Computed values

Calculations on the reaction Y(tfac)3* + 3 H* (on O) → Y vacancy holding 3 H + Y(tfac)3(g) (tfac = trifluoroacetylacetonate) at a top Y atom (originally bonded to 5 O) on bare bixbyite Y2O3(111) (1.94 nm² cell) with rev-vdW-DF2//r²SCAN+rVV10 (remark: not checked against measurements; a state may be metastable) yield a desorption energy of the etch product of 5.07 eV. Calculations on the reaction Hf(HCOO)2* + 2 F* → Hf vacancy + HfF2(HCOO)2(g) at a top Hf atom (originally bonded to 6 F; already out on the surface, 6.3 Å from its lattice site) on fluorinated (1̄11) surface of monoclinic HfO₂ with 18.3 F atoms per nm² (restructured surface, 1.31 nm² supercell) with HSE06-D3(BJ)//r²SCAN+rVV10 (remark: not checked against measurements; includes a rearrangement of the surface; the surface has many rebuilt forms, and lower ones may exist; the surface is metastable, as it has a lower form) yield a desorption energy of the etch product of 3.45 eV. Calculations on the reaction GaH2* + F* → Ga vacancy + GaH2F(g) at a top Ga atom (originally bonded to 5 F) on 5-fold site on the GaF₃(011̄2) surface (A = 2.01 nm² per surface cell) with HSE06-D3(BJ)//r²SCAN+rVV10 (remark: not checked against measurements; a state may be metastable) yield a desorption energy of the etch product of 2.68 eV. With rev-vdW-DF2//r²SCAN+rVV10, we obtain for the reaction PbCl2* → Pb vacancy + PbCl2(g) at a top Pb atom (originally bonded to 7 F) on (111)-oriented β-PbF₂ surface (A = 1.35 nm² per surface cell) (remark: not checked against measurements; may include a rearrangement of the surface; the vacancy's form may be peculiar to r2SCAN+rVV10) a desorption energy of the etch product of 2.74 eV. Calculations on the reaction Hf(OCH3)* + 3 F* → Hf vacancy + HfF3(OCH3)(g) at a top Hf atom (originally bonded to 6 F) on (1̄11) HfF₄ (A = 1.78 nm² per surface cell) with r²SCAN+rVV10 (remark: not checked against measurements) yield a desorption energy of the etch product of 3.27 eV. With rev-vdW-DF2//r²SCAN+rVV10, we obtain for the reaction Cr(CH3)* + 2 F* → Cr vacancy + CrF2(CH3)(g) at a top Cr atom (originally bonded to 5 F) on 5-fold site on the CrF₃(011̄2) surface (A = 1.27 nm² per surface cell) (remark: not checked against measurements; includes a rearrangement of the surface; its electronic state is in doubt) a desorption energy of the etch product of 4.46 eV. Calculations on the reaction Zr(OiPr)2* + 2 F* → ZrF2(OiPr)2(g) at the added Zr atom (originally bonded to 6 F) on β-ZrF4(100) with one added ZrF4 unit (1.54 nm² cell) with rev-vdW-DF2//r²SCAN+rVV10 (remark: not checked against measurements; a state may be metastable) yield a desorption energy of the etch product of 2.01 eV. Calculations on the reaction La(en)* + 3 Cl* → La vacancy + LaCl3(en)(g) (en = ethylenediamine) at a top La atom (originally bonded to 8 Cl) on (101̄0) LaCl₃ (A = 1.96 nm² per surface cell) with rev-vdW-DF2//r²SCAN+rVV10 (remark: not checked against measurements) yield a desorption energy of the etch product of 4.32 eV. Calculations on the reaction Al(PEt3)* + 3 F* → Al vacancy + AlF3(PEt3)(g) at a top Al atom (originally bonded to 6 F) on α-AlF3(01-12) at its sixfold site (1.92 nm² cell) with HSE06-D3(BJ)//r²SCAN+rVV10 (remark: not checked against measurements; a state may be metastable) yield a desorption energy of the etch product of 5.47 eV. Calculations on the reaction Fe(en)* + 2 Cl* → Fe vacancy + FeCl2(en)(g) (en = ethylenediamine) at a top Fe atom (originally bonded to 5 Cl) on (101̄4) FeCl₂ (A = 1.50 nm² per surface cell) with HSE06-D3(BJ)//r²SCAN+rVV10 (remark: not checked against measurements; includes a rearrangement of the surface; the vacancy's form may be peculiar to r2SCAN+rVV10) yield a desorption energy of the etch product of 3.26 eV. With HSE06-D3(BJ)//r²SCAN+rVV10, we obtain for the reaction Ni(Me2amd)* + F* → Ni vacancy + NiF(Me2amd)(g) (Me2amd = N,N'-dimethylacetamidinate) at a top Ni atom (originally bonded to 5 F) on (110) NiF₂ (A = 1.20 nm² per surface cell) (remark: not checked against measurements) a desorption energy of the etch product of 5.47 eV. With RPBE//r²SCAN+rVV10, we obtain for the reaction MgCl* + F* → Mg vacancy + MgFCl(g) at a top Mg atom (originally bonded to 3 O and 3 F) on fluorinated MgO(111), with 13.1 F per nm² (A = 1.22 nm² per surface cell) (remark: not checked against measurements) a desorption energy of the etch product of 4.00 eV.